DFT results

crystal & space group & case & functional & remark & result \\
\hline
monoclinic ordered Cd0.5Zn0.5S0.25Te0.75 & Pm, no. 6 & neutral antisite tellurium on the cadmium sublattice (next to 1 S and 3 Te), 32-site supercell & r2SCAN+rVV10 & - & calculated maximum bandgap in the neighbourhood of the Fermi energy 0.692 eV; calculated electronic gap between occupied and empty levels 0.000 eV \\
cubic AgCl6Fr2Sb & Fm-3m, no. 225 & neutral native chlorine interstitial, 30-site supercell & HSE & - & calculated maximum bandgap in the neighbourhood of the Fermi energy 1.072 eV; calculated electronic gap between occupied and empty levels 1.072 eV; total magnetic moment per cell 1 Bohr magnetons; maximum atom-resolved spin moment 0.576 Bohr magnetons \\
monoclinic KLiO2Zn & C2/m, no. 12 & aluminum substitutional on zinc, 1/6 substitution & r²SCAN & - & calculated maximum bandgap in the neighbourhood of the Fermi energy 2.854 eV; calculated electronic gap between occupied and empty levels 0.000 eV \\
orthorhombic CuMnO4V & Cmcm, no. 63 & hafnium substitutional on vanadium, 1/4 substitution & PBE0 & not the ground state & calculated maximum bandgap in the neighbourhood of the Fermi energy 1.556 eV; calculated electronic gap between occupied and empty levels 1.001 eV; total magnetic moment per cell 19 Bohr magnetons; maximum atom-resolved spin moment 4.527 Bohr magnetons \\
tetragonal NaSe2 & I-42d, no. 122 & tellurium substitutional on selenium (4-fold site), 1/32 substitution & HSE & - & calculated maximum bandgap in the neighbourhood of the Fermi energy 2.051 eV; calculated electronic gap between occupied and empty levels 2.051 eV \\
rhombohedral As4Ga7P2Sb & R3m, no. 160 & lead substitutional on gallium (site 3 of 7), 1/21 substitution & HISS & - & calculated maximum bandgap in the neighbourhood of the Fermi energy 0.206 eV; calculated electronic gap between occupied and empty levels 0.000 eV; maximum atom-resolved spin moment 0.116 Bohr magnetons \\
trigonal ordered Mg0.5Cd0.25Zn0.25Se & P3m1, no. 156 & aluminum substitutional on cadmium, 1/4 substitution & r²SCAN & - & calculated maximum bandgap in the neighbourhood of the Fermi energy 2.021 eV; calculated electronic gap between occupied and empty levels 0.000 eV \\
monoclinic AlGa5NP5 & Pm, no. 6 & cadmium substitutional on gallium (site 4 of 5), 1/10 substitution & HSE & doubtful: the k-mesh, or the interpolation on it, may be too coarse & calculated maximum bandgap in the neighbourhood of the Fermi energy 0.591 eV \\